Calculated properties

MACE-MPA-0 (machine-learned potential) predicts that CoIrGe$_2$ [P2$_1$, #4] has a Voigt–Reuss–Hill shear modulus of 54.27 GPa, a Hill Young's modulus E$_H$ of 142.1 GPa, an isotropic Poisson ratio (VRH) of 0.309, a longitudinal wave velocity of the polycrystalline aggregate of 4.066 km s⁻¹, a polycrystalline transverse sound velocity of 2.139 km s⁻¹ and a Θ$_D$ (elastic) of 296.3 K.
SevenNet-l3i5 (machine-learned potential) predicts that Zr4C2TeSe [P-6m2] has a Voigt–Reuss–Hill shear modulus of 60.53 GPa, a Hill Young's modulus E$_H$ of 160.4 GPa, a single-crystal elastic constant C11 of 226.7 GPa, a single-crystal elastic constant C12 of 100.1 GPa, a single-crystal elastic constant C13 of 123.3 GPa and a single-crystal elastic constant C33 of 233.4 GPa.
MACE-MPA-0 (machine-learned potential) predicts that Mn$_2$Pt$_3$ [I4/mmm, #139] (remark: not the ground state) has a Voigt–Reuss–Hill shear modulus of 68.23 GPa, a Hill Young's modulus E$_H$ of 181.9 GPa, a single-crystal elastic constant C11 of 264.4 GPa, a single-crystal elastic constant C12 of 108.5 GPa, a single-crystal elastic constant C13 of 158.8 GPa and a single-crystal elastic constant C33 of 266.3 GPa.
SevenNet-l3i5 (machine-learned potential) gives CaAsF [Cmcm, #63] (remark: doubtful: it relaxed to a cell whose proportions differ from the given one's by over 8%) a Voigt–Reuss–Hill shear modulus of 22.41 GPa, a Hill Young's modulus E$_H$ of 59.11 GPa, an isotropic Poisson ratio (VRH) of 0.319, a longitudinal wave velocity of the polycrystalline aggregate of 4.539 km s⁻¹, a polycrystalline transverse sound velocity of 2.340 km s⁻¹ and a Θ$_D$ (elastic) of 296.9 K.
PET-OMat-S (machine-learned potential) gives Mg$_3$Cd$_2$ZnSe$_6$ [P3m1, #156] a Voigt–Reuss–Hill shear modulus of 16.69 GPa, a Hill Young's modulus E$_H$ of 44.66 GPa, a single-crystal elastic constant C11 of 68.86 GPa, a single-crystal elastic constant C12 of 36.83 GPa, a single-crystal elastic constant C13 of 31.44 GPa and a single-crystal elastic constant C33 of 76.54 GPa.
PBEsol predicts that RbNa$_2$Bi [Pmmn, #59] has a Voigt–Reuss–Hill shear modulus of 6.67 GPa, a Hill Young's modulus E$_H$ of 16.81 GPa, an isotropic Poisson ratio (VRH) of 0.261, a longitudinal wave velocity of the polycrystalline aggregate of 2.334 km s⁻¹, a polycrystalline transverse sound velocity of 1.328 km s⁻¹ and a Θ$_D$ (elastic) of 131.4 K.
MACE-MPA-0 (machine-learned potential) predicts that AgCuCdSiS$_4$ [I$\bar{4}$, #82] has a Voigt–Reuss–Hill shear modulus of 19.77 GPa, a Hill Young's modulus E$_H$ of 53.48 GPa, a single-crystal elastic constant C11 of 83.92 GPa, a single-crystal elastic constant C12 of 57.27 GPa, a single-crystal elastic constant C13 of 50.19 GPa and a single-crystal elastic constant C33 of 68.52 GPa.
r2SCAN gives Ag$_2$ScGaS$_4$ [I$\bar{4}$2m, #121] a Voigt–Reuss–Hill shear modulus of 12.68 GPa, a Hill Young's modulus E$_H$ of 35.74 GPa, a single-crystal elastic constant C11 of 78.89 GPa, a single-crystal elastic constant C12 of 65.76 GPa and a single-crystal elastic constant C13 of 57.18 GPa.